Computed values

Si₄₀C₄₄H₆₀ model of a-SiC:H at 42 at% H, reaction Si-C + HCl → Si-Cl + H-C of one molecule with one Si-C bond, at one 1.88 Å bond picked as typical, with the attacked Si bonded to 4 C, and the leaving C to 2 H and 2 Si at angles of 107°, 108° and 111° to the bond
functional: r²SCAN+rVV10
remark: this method missed its lab check on reaction energies; the glass is a bond-switching model
ΔG of reaction at 25 °C, 1 bar per gas: 1.71 eV
ΔG of reaction at 400 °C, 1 bar per gas: 2.32 eV
ΔG of reaction at 900 °C, 1 bar per gas: 3.11 eV

amorphous GeSe2, reaction Ge-Se + HF → Ge-F + H-Se of one molecule with one Ge-Se bond, at one 2.41 Å bond picked as typical, with the attacked Ge bonded to 4 Se, and the leaving Se to 2 Ge at an angle of 103° to the bond
functional: r²SCAN+rVV10
remark: this method missed its lab check on reaction energies; a learned potential made the glass; includes a lasting rearrangement of the glass
ΔG of reaction at 25 °C, 1 bar per gas: 0.78 eV
ΔG of reaction at 400 °C, 1 bar per gas: 1.31 eV
ΔG of reaction at 900 °C, 1 bar per gas: 1.99 eV

amorphous InGaZnO4, reaction Ga-O + HCl → Ga-Cl + H-O of one molecule with one Ga-O bond, at one 1.84 Å bond picked as typical, with the attacked Ga bonded to 4 O, and the leaving O to 2 Ga and 1 Zn at angles of 115° and 122° to the bond
functional: r²SCAN+rVV10
remark: this method missed its lab check on reaction energies; a learned potential made the glass; other bonds change too; the search is unsure in glasses with a metal; the molecule falls apart with no barrier; the attacked bond doesn't fully break; includes a lasting rearrangement of the glass
ΔG of reaction at 25 °C, 1 bar per gas: 1.61 eV
ΔG of reaction at 400 °C, 1 bar per gas: 2.23 eV
ΔG of reaction at 900 °C, 1 bar per gas: 3.04 eV

amorphous phase of GeSe, reaction Ge-Ge + HF → Ge-F + H-Ge of one molecule with one Ge-Ge bond, at one 2.62 Å bond picked for a low transition state, with the attacked Ge bonded to 2 Se and 2 Ge, and the leaving Ge to 1 Se and 2 Ge at angles of 81° and 101° to the bond
functional: r²SCAN+rVV10
remark: this method missed its lab check on reaction energies; a learned potential made the glass; other bonds change too
ΔG of reaction at 25 °C, 1 bar per gas: 0.99 eV
ΔG of reaction at 400 °C, 1 bar per gas: 1.54 eV
ΔG of reaction at 900 °C, 1 bar per gas: 2.23 eV